First-principles data

rev-vdW-DF2//r²SCAN+rVV10 gives the reaction OH* → O* + H* (decomposition of an adsorbed fragment; the group's H moves to a surface N atom that is three or more bonds from its site, and its O atom bonds to a surface In atom that is two bonds from its site) at two bonded surface atoms (In-OH and N-H) on otherwise clean InN(11-20) (1.40 nm² cell) (remark: r2SCAN+rVV10 missed its lab check on barriers; the reference surface relaxed to a lower form) an activation barrier of 0.71 eV and a reverse barrier of 0.22 eV.

B3LYP-D4/C-PCM gives the intermediate in the aqueous cleavage of the Hf-O bond of Hf(OH)3-OY(OH)2(H2O) (a cluster model of doped or mixed HfO2) by F⁻ (3 further explicit waters, etchant at 1 mol/L, a path on which the metal first binds the new group; at this point: with the bond whole and a new group other than water on the metal) an angle between the new bond and the bond to the leaving group of 96 degrees.

harmonic transition-state theory on RPBE//rev-vdW-DF2 predicts that formation of cyclo[CCCH2CH2CCH(O)CH2CH2]* and H* from cyclo[CCH(O)CH2CH2CCHCH2CH2]* on the Ir(100) facet has a log10 of the forward rate constant in s⁻¹ (200 °C) of 11.4, a log10 of the forward rate constant in s⁻¹ (300 °C) of 11.7, a log10 of the forward rate constant in s⁻¹ (400 °C) of 11.9 and a log10 of the backward rate constant in s⁻¹ (300 °C, per site at unit coverages) of 6.7.

RPBE gives a 3-atom Pt cluster on the bare RuAl(110) surface (lowest-energy isomer identified, without surface reaction) (remark: the same calculation in r2SCAN+rVV10 missed its lab check) a binding energy per atom against isolated adatoms (positive if bound) of 0.12 eV, an energy to detach one atom as an isolated adatom of 0.37 eV, an energy per atom relative to the bulk metal of -0.15 eV and a binding energy per atom against free atoms (positive if bound) of 4.97 eV.

r²SCAN+rVV10 gives Si2H6 adsorbed on fluorinated bixbyite Y2O3(111) with 3.1 bridging F per nm² (adsorbed without dissociation, 0.52/nm²) a vacuum level shift on adsorption of 0.45 eV.

PBEsol on HSE06 geometries gives a substitutional Fe dopant (Fe_Ge) in diamond-cubic germanium in Fd-3m, #227 (at the measured lattice, charge -2, spin 2, about D2d symmetry, nucleus: Ge with 4 Ge at 2.44 to 2.46 Å, 3.97 Å from the atom with the most spin, mean of 8 alike) (remark: another electronic state than HSE06's) a net spin on the atom (in its Voronoi cell) of 0.019 electrons.

RPBE gives an isolated Zr adatom on W(100) (remark: the same calculation in r2SCAN+rVV10 missed its lab check on barriers) a hopping diffusion barrier in the easiest direction of 1.184 eV and a hopping diffusion barrier in the second easiest direction of 1.291 eV.

r²SCAN+rVV10 predicts that a surface N atom (bonded to 2 H and Si, and to Si of the adsorbate; donating an H bond to N; level with the adsorbate-free surface's top heavy atom; one of 2 alike) beside intact adsorbed SiCl4 on (10-10) surface of β-Si3N4 with NH2 and NH coverages of 4.5 and 4.5 nm⁻² (at a coverage of 0.76/nm²) has a shortest bond length N-H of 1.02 Å, a longest bond length N-H of 1.03 Å, a bond length N-Si of 1.80 Å, a bond length N-Si (to the adsorbate) of 1.93 Å and a hydrogen-bond length from H to its acceptor (donated to N) of 2.04 Å.

HSE06 predicts that the P-P pair (P_Si–P_Si) in sinoite (disilicon dinitride oxide) (charge -1, spin 1/2, about C1 symmetry, nucleus: O with 1 P at 1.62 Å and 1 Si at 1.64 Å, 1.62 Å from the atom with the most spin) (remark: this charge is never the stable one) has an isotropic ¹⁷O hyperfine coupling a of -15.2 MHz, an axial ¹⁷O hyperfine coupling b (A∥ = a + 2b) of -13.9 MHz, a quadrupole coupling eQVzz/h of ¹⁷O of -5.53 MHz, a field-gradient asymmetry η of 0.47, a net spin on the atom (in its Voronoi cell) of 0.088 electrons and a net s spin on the atom (in its PAW sphere) of 0.002 electrons.

HSE06 predicts that the O-vacancy pair (O_N–V_B) in c-boron nitride (charge 0, spin 1, about C3v symmetry, nucleus: N with 4 B at 1.56 to 1.58 Å, 2.46 Å from the atom with the most spin, mean of 3 alike) has a principal ¹⁴N hyperfine value (smallest in size) of 1.79 MHz, a principal ¹⁴N hyperfine value (middle in size) of 1.82 MHz, a principal ¹⁴N hyperfine value (largest in size) of 4.93 MHz and a core-polarization part of the isotropic ¹⁴N hyperfine coupling of -0.93 MHz.

r²SCAN predicts that an O atom (of a hydroxyl; neighbours Zn at 2.08 Å (which has 3 O), In at 2.15 Å (6 O), In at 2.43 Å (6 O); H at 0.968 Å; 0.97 Å from the defect) at interstitial H (charge -1; as a hydroxyl; nearest metals Zn at 2.5 Å, In at 2.6 Å, In at 2.7 Å, In at 2.7 Å and In at 2.7 Å) in InGaZnO4 (amorphous, quench rate = 3 K/ps) (remark: not checked against measurements; a learned potential made the glass; metals trap two of the electrons, and in HSE06 such forms are almost never as stable as charge +1; includes a lasting rearrangement of the glass; without the cell's charged background, about 0.2 eV higher per unit of positive charge; with the core hole its sign may differ) has an initial-state O 1s binding-energy shift (relative to its element's mean in the defect-free film) of 0.91 eV and an initial-state O 1s binding-energy shift (relative to the same atom without the defect) of 1.07 eV.

r²SCAN predicts that an O atom (bonded to 3 Ga; 3.74 Å from the defect) at interstitial H (charge +1; as a hydroxyl; nearest metals Ga at 2.4 Å, Ga at 2.5 Å, In at 2.5 Å, Ga at 2.7 Å and Ga at 3.3 Å) in amorphous In-Ga oxide (In:Ga = 1:5) (remark: such values missed their lab check; a learned potential made the glass) has a quadrupole coupling C_Q of ¹⁷O of 6.56 MHz and a field-gradient asymmetry η of 0.34.

r²SCAN on HSE06 geometries predicts that Ga on Mg's site next to Sc on Mg's site in MgO in Fm-3m (charge -1, spin 1/2, about C2v symmetry) has a net spin on all the Ga atoms of 0.04 electrons, a net spin on all the Mg atoms of 0.11 electrons, a net spin on all the O atoms of 0.20 electrons and a net spin on all the Sc atoms of 0.65 electrons.

RPBE on rescaled r²SCAN geometries gives an extra S atom in amorphous Ta36Si14N50 (in one cell, at the highest saddle of the easiest endless path, with nearby atoms Si 2.03, Ta 2.34, Ta 2.61, Ta 2.63 Å away, without zero-point energy) (remark: not checked against measurements; a cell of the glass isn't fully settled; the settled glass's own saddles weren't calculated, which makes the barrier unsure; for H in metallic glasses such barriers are mostly above the measured ones; a learned potential made the glass) an activation energy of permeation (per atom, from triplet S2 gas) of 2.65 eV.

ωB97M-V//ωB97X-D3(BJ) predicts that gaseous Y(NH2)(NEtMe) (name: amido(ethylmethylamido)yttrium) (remark: not checked against measurements) has an adiabatic ionization energy (the cation is rearranged) of 5.09 eV.

PBEsol ΔSCF on r²SCAN geometries predicts that C on O's site next to interstitial Li in monoclinic HfO2 in P21/c (charge -1, on the O site with 4 Hf at 2.14 to 2.25 Å, atom: Li with 4 O at 1.84 to 2.13 Å, 1 C at 2.13 Å and 3 Hf at 2.40 to 2.83 Å, part of the defect) (remark: such values missed their lab check, which had only other elements) has a core-level Li 1s binding-energy shift (relative to Li on Hf's site at charge -3) of -0.14 eV.

r²SCAN predicts that a Ti interstitial (Ti_i) in ordered Hf0.5Zr0.5O2 in P-1, #2 (ordered phase of the alloy) has a distance from the Ti atom to its nearest neighbour, O (charge -1) of 2.04 Å and a distance from the Ti atom to its nearest neighbour, O (charge -2) of 2.05 Å.

HSE06 gives Tc on Al's site in wurtzite AlN in P63mc (charge +1, spin 1/2, about Cs symmetry, nucleus: Tc with 4 N at 1.90 to 2.07 Å, part of the defect and with the most spin) (remark: transition-metal guests' couplings missed their lab check; the orbital term is left out, and may be large) an isotropic ⁹⁹Tc hyperfine coupling a of -285 MHz and an axial ⁹⁹Tc hyperfine coupling b (A∥ = a + 2b) of 114 MHz.

HSE06 predicts that Zn migration by the interstitial mechanism in θ-Al2O3 in C2/m (path: the lowest for long-range travel along one line, charge 0) (remark: a rival form or path lies close; not checked against measurements) has a migration volume (positive if pressure raises the barrier) of 4.5 Å³, a slope of the migration barrier with tensile biaxial strain in the (001) plane of -73 meV/% and a slope of the migration barrier with tensile strain under uniaxial stress along [100] of -40 meV/%.

ωB97M-V/SMD//B3LYP-D4 gives aqueous-phase scission of the titanium–oxygen bond in Ti(OH)3-OTi(OH)3 (a molecular model for TiO2) by the HF2⁻ ion (no further explicit solvent waters, etchant at 1 M, metal binds the new group first) (remark: this method missed its lab check; includes the metal's uptake of water; the metal may hold too few waters; with so few waters the separated reactants lie too high, so the etchant seems too reactive; forms with a further bridge, which can be much lower, were left out) a Gibbs energy of the product complex relative to the separated reactants (25 °C) of -34.8 kJ/mol.

HSE06 on r²SCAN geometries gives an H atom (neighbours Zn at 1.63 Å (which has 3 O), Zn at 1.73 Å (4 O), Zn at 1.97 Å (4 O); nearest O at 2.47 and 2.49 Å) at interstitial H (charge -1; as H on metal; nearest metals Zn at 1.6 Å, Zn at 1.7 Å, Zn at 2.0 Å, Zn at 2.7 Å and Zn at 3.4 Å) in amorphous Ga-Zn oxide (Ga:Zn = 1:2) (remark: such values missed their lab check, which had only other elements; a learned potential made the glass; usually not the lowest form at this charge) a quadrupole coupling C_Q of ²H of 0.043 MHz and a field-gradient asymmetry η of 0.83.

r²SCAN+rVV10 predicts that the band of the Si-O stretch of OH bonded to Si (mixed with the motion of the slab's own bonds; 4 modes per cell) at the reacting site before the step O-H* + SiMe3(NC4H8) → O-SiMe2(NC4H8)* + CH4 on amorphous SiO2 surface with 4.1 OH groups per nm² (cell covering 1.5 square nanometres) (remark: such values missed their lab check in r2SCAN+rVV10; one small patch, and a learned potential made the glass) has a harmonic wavenumber (intensity-weighted mean) of 973 cm-1 and a harmonic wavenumber with D in place of H of 960 cm-1.

PBEsol gives the band of the antisymmetric Ga-N stretch of N bonded to three Ga and Mo (the 3rd highest in wavenumber of 3 such; one mode per cell) at the reacting site after the step MoO2Cl2 → MoO2Cl* + Cl* on bare GaN(10-10) (1.0 nm² cell) (remark: not checked against measurements; the product may have lower forms) an infrared intensity (per cell, field normal to the surface) of 11 km/mol.

r²SCAN+rVV10 gives the band of the symmetric Co-Mo stretch of Mo bonded to three Cl, five Co and O (mixed with the motion of the slab's own bonds; one mode per cell) at the reacting site after the step MoOCl4 → MoOCl3* + Cl* on clean Co(0001) surface (cell covering 0.8 square nanometres) (remark: the product may have lower forms; less sure, as it couples to atoms that were held) a share of the named motion in the band of 42 %.